DFT results

Cl-substituted 2H-MoSe2 (P63/mmc, 6.25% of the Se sublattice, 2.0×10²¹ dopants/cm³), bulk layered structure, periodically repeated neutral impurities, r2SCAN+rVV10 lattice of the pure host, spin-orbit coupling not included by r2SCAN on r2SCAN+rVV10 geometries (remark: the same calculation in HSE06 missed its lab check) → rigid-band optical mass m*_opt along c of the undoped crystal at matched electron density 0.777 m_0, free-carrier optical mass for light polarized perpendicular to c (rigid-band host, equal electron concentration) 0.782 m_0
Si3Ge (P-4m2) with P on 2.08% of the Ge sites (2.5×10²⁰ cm⁻³), ordered alloy, periodic array of neutral dopants, at the undoped r2SCAN lattice, no spin-orbit coupling by LAK on r2SCAN geometries (remark: the same calculation in HSE06 missed its lab check) → rigid-band optical mass m*_opt along c of the undoped crystal at matched electron density 0.359 m_0, free-carrier optical mass for light polarized perpendicular to c (rigid-band host, equal electron concentration) 0.515 m_0
As-substituted 2H-WSe2 (P63/mmc, 6.25% of the Se sublattice, 2.0×10²¹ dopants/cm³), bulk layered structure, periodically repeated neutral impurities, r2SCAN+rVV10 lattice of the pure host, spin-orbit coupling not included by LAK on r2SCAN+rVV10 geometries (remark: the same calculation in HSE06 missed its lab check) → hole optical effective mass along c from the rigid bands of the pristine host at equal carrier density 1.44 m_0, hole optical effective mass perpendicular to c from the rigid bands of the pristine host at equal carrier density 0.738 m_0
InGaZnO4 (R3m) with Nb on 6.25% of the Zn sites (7.7×10²⁰ cm⁻³), crystal with Ga and Zn in separate layers, periodic array of neutral dopants, at the undoped r2SCAN lattice, no spin-orbit coupling by LAK on r2SCAN geometries (remark: the same calculation in HSE06 missed its lab check; dopant states pin the Fermi level, so the carrier count is an estimate) → rigid-band optical mass m*_opt along c of the undoped crystal at matched electron density 0.440 m_0, free-carrier optical mass for light polarized perpendicular to c (rigid-band host, equal electron concentration) 0.419 m_0
Hf-doped ZnO (P63mc, 2.08% of Zn sites substituted, 8.8×10²⁰ cm⁻³), periodic charge-neutral doping, pristine r2SCAN lattice constants, SOC not included by r2SCAN (remark: the same calculation in HSE06 missed its lab check) → rigid-band optical mass m*_opt along c of the undoped crystal at matched electron density 0.509 m_0, free-carrier optical mass for light polarized perpendicular to c (rigid-band host, equal electron concentration) 0.530 m_0
R3m InGaZnO4 with 25% of the Zn atoms replaced by Ti (3.1×10²¹ cm⁻³), layered Ga/Zn ordering, periodically repeated neutral impurities, r2SCAN lattice of the pure host crystal, spin-orbit coupling not included by HSE06 on r2SCAN geometries (remark: this method missed its lab check; dopant states pin the Fermi level, so the carrier count is an estimate) → rigid-band optical mass m*_opt along c of the undoped crystal at matched electron density 1.05 m_0, free-carrier optical mass for light polarized perpendicular to c (rigid-band host, equal electron concentration) 0.510 m_0
2H-WSe2 (P63/mmc) with As on 1.56% of the Se sites (5.0×10²⁰ cm⁻³), bulk layered crystal, periodic array of neutral dopants, at the undoped r2SCAN+rVV10 lattice, no spin-orbit coupling by r2SCAN on r2SCAN+rVV10 geometries (remark: the same calculation in HSE06 missed its lab check) → hole optical effective mass along c from the rigid bands of the pristine host at equal carrier density 1.22 m_0, hole optical effective mass perpendicular to c from the rigid bands of the pristine host at equal carrier density 0.778 m_0
R3m InGaZnO4 with 11.1% of the Zn atoms replaced by Sb (1.4×10²¹ cm⁻³), layered Ga/Zn ordering, periodically repeated neutral impurities, r2SCAN lattice of the pure host crystal, spin-orbit coupling not included by r2SCAN (remark: the same calculation in HSE06 missed its lab check) → rigid-band optical mass m*_opt along c of the undoped crystal at matched electron density 0.519 m_0, free-carrier optical mass for light polarized perpendicular to c (rigid-band host, equal electron concentration) 0.444 m_0
ZnO (P63mc) with Y on 6.25% of the Zn sites (2.6×10²¹ cm⁻³), periodic array of neutral dopants, at the undoped r2SCAN lattice, no spin-orbit coupling by r2SCAN (remark: the same calculation in HSE06 missed its lab check) → rigid-band optical mass m*_opt along c of the undoped crystal at matched electron density 0.570 m_0, free-carrier optical mass for light polarized perpendicular to c (rigid-band host, equal electron concentration) 0.592 m_0
InGaZnO4 (R3m) with W on 6.25% of the In sites (7.7×10²⁰ cm⁻³), crystal with Ga and Zn in separate layers, periodic array of neutral dopants, at the undoped r2SCAN lattice, site symmetry 3m, no spin-orbit coupling by TASK on r2SCAN geometries (remark: the same calculation in HSE06 missed its lab check; dopant states pin the Fermi level, so the carrier count is an estimate) → rigid-band optical mass m*_opt along c of the undoped crystal at matched electron density 0.326 m_0, free-carrier optical mass for light polarized perpendicular to c (rigid-band host, equal electron concentration) 0.325 m_0
2H-MoTe2 (P63/mmc) with As on 2.08% of the Te sites (5.4×10²⁰ cm⁻³), bulk layered crystal, periodic array of neutral dopants, at the undoped r2SCAN+rVV10 lattice, no spin-orbit coupling by r2SCAN on r2SCAN+rVV10 geometries (remark: the same calculation in HSE06 missed its lab check) → hole optical effective mass along c from the rigid bands of the pristine host at equal carrier density 2.08 m_0, hole optical effective mass perpendicular to c from the rigid bands of the pristine host at equal carrier density 1.04 m_0
hexagonal GaN (P63mc) with Sn substituting for 2.78% of the Ga atoms (1.2×10²¹ cm⁻³), periodic charge-neutral doping, pristine r2SCAN lattice constants, SOC not included by TASK on r2SCAN geometries (remark: the same calculation in HSE06 missed its lab check) → rigid-band optical mass m*_opt along c of the undoped crystal at matched electron density 0.409 m_0, free-carrier optical mass for light polarized perpendicular to c (rigid-band host, equal electron concentration) 0.465 m_0